Computed values

According to GGA-PBEsol, InFe2O4 (No. 166) (biaxially strained by +1.5% in the (0001) plane) has a strain along the (0001) plane normal of -1.528 %.
At the GGA-PBEsol level, In5Sb4Bi (No. 160) (biaxially strained by +2.4% in the (0001) plane) shows a strain along the (0001) plane normal of -1.543 %.
According to PBE+D3(BJ), δ-Sb2Te (biaxially strained by +1% in the (0001) plane) has a strain along the (0001) plane normal of -1.067 %.
According to GGA-PBE, Zr4Ti2NbN7 (R-3m) (-1% biaxial strain in the (0001) plane) has a strain along the (0001) plane normal of 0.882 %.
At the GGA-PBE level, Pd6SiGe2 (P3) (+1.6% biaxial strain in the (0001) plane) shows a strain along the (0001) plane normal of -2.994 %.
According to GGA-PBE, Cd3S2Se (No. 156) (biaxially strained by -1.5% in the (0001) plane) has a strain along the (0001) plane normal of 1.273 %.
According to GGA-PBEsol, CuPt-ordered In2PAs (biaxially strained by +1% in the (0001) plane) has a strain along the (0001) plane normal of -0.610 %.
At the PBE+D3(BJ) level, Zr3HfSe8 (No. 164) (biaxially strained by +1.6% in the (0001) plane) shows a strain along the (0001) plane normal of -0.649 %.
At the rev-vdW-DF2 level, MoWV2S8 (No. 187) (biaxially strained by +1.5% in the (0001) plane) shows a strain along the (0001) plane normal of -0.638 %.
At the PBE+D3(BJ) level, MoSeTe (No. 187) (biaxially strained by +1% in the (0001) plane) shows a strain along the (0001) plane normal of -0.430 %.
According to PBE+D3(BJ), Bi3SbTe6 (No. 160) (biaxially strained by -2% in the (0001) plane) has a strain along the (0001) plane normal of 2.178 %.
According to GGA-PBEsol, GaInS3 (No. 155) (biaxially strained by -0.8% in the (0001) plane) has a strain along the (0001) plane normal of 0.654 %.
At the GGA-PBEsol level, MgGeN2 (P3m1) (+1% biaxial strain in the (0001) plane) shows a strain along the (0001) plane normal of -0.487 %.
According to GGA-PBE, MgZn4S5 (R3m) (+3% biaxial strain in the (0001) plane) has a strain along the (0001) plane normal of -1.821 %.
According to GGA-PBE, Li6TeO6 (R-3) (+3.6% biaxial strain in the (0001) plane) has a strain along the (0001) plane normal of -2.908 %.
According to GGA-PBE, TaW2N3 (P-6m2) (+1% biaxial strain in the (0001) plane) has a strain along the (0001) plane normal of -0.661 %.
According to GGA-PBE, ScYB2O6 (No. 148) (biaxially strained by +3% in the (0001) plane) has a strain along the (0001) plane normal of -3.307 %.
At the PBE+D3(BJ) level, 3R-GaSe (biaxially strained by -2% in the (0001) plane) shows a strain along the (0001) plane normal of 1.275 %.
At the GGA-PBE level, ZnMg6S7 (No. 166) (biaxially strained by -0.75% in the (0001) plane) shows a strain along the (0001) plane normal of 0.404 %.
According to GGA-PBE, LiF2H (R-3m) (+1% biaxial strain in the (0001) plane) has a strain along the (0001) plane normal of -0.278 %.
According to GGA-PBEsol, MnNbAs2 (P-3m1) (-1% biaxial strain in the (0001) plane) has a strain along the (0001) plane normal of 1.072 %.
At the LDA level, AsRuO3 (No. 160) (biaxially strained by +1.6% in the (0001) plane) shows a strain along the (0001) plane normal of -2.505 %.
At the GGA-PBEsol level, Ta3Hf2C5 (No. 166) (biaxially strained by +2% in the (0001) plane) shows a strain along the (0001) plane normal of -1.233 %.
At the GGA-PBE level, NiCoTiSi3 (No. 160) (biaxially strained by +1% in the (0001) plane) shows a strain along the (0001) plane normal of -0.843 %.
At the rVV10 level, ScGe2GaTe5 (No. 156) (biaxially strained by +2% in the (0001) plane) shows a strain along the (0001) plane normal of -2.566 %.
According to GGA-PBEsol, PtCu4Co3 (No. 156) (biaxially strained by +2.4% in the (0001) plane) has a strain along the (0001) plane normal of -1.725 %.
According to GGA-PBEsol, FeRuBi2O6 (No. 146) (biaxially strained by -2% in the (0001) plane) has a strain along the (0001) plane normal of 3.946 %.
According to GGA-PBE, Al4GaInSb6 (No. 156) (biaxially strained by +1.6% in the (0001) plane) has a strain along the (0001) plane normal of -0.783 %.
According to PBE+D3(BJ), W2Se3Te (P3m1) (+1% biaxial strain in the (0001) plane) has a strain along the (0001) plane normal of -0.399 %.
According to GGA-PBEsol, hexagonal Cu5Gd (biaxially strained by +2% in the (0001) plane) has a strain along the (0001) plane normal of -1.775 %.
At the GGA-PBEsol level, MoCrN2 (No. 194) (biaxially strained by +2.4% in the (0001) plane) shows a strain along the (0001) plane normal of -1.273 %.
According to LDA, Hf5CN4 (No. 166) (biaxially strained by -0.75% in the (0001) plane) has a strain along the (0001) plane normal of 0.624 %.